According to rev-vdW-DF2, CNH adsorbed on Al-terminated Ni2Al3(10-11) has a net QTAIM charge on the adsorbate of -2.86 e, a ΔΦ (after minus before adsorption) at one adsorbate per 1.21 nm² of -0.13 eV and a wavenumber of the stiffest harmonic adsorbate mode of 3345 cm^-1.